Computed values

Compound; Case; Method; ΔE_sub [eV]
NiAs-type aluminium arsenide; Li at the Al position, 1 in 18; MACE-MPA-0 (machine-learned potential); -0.12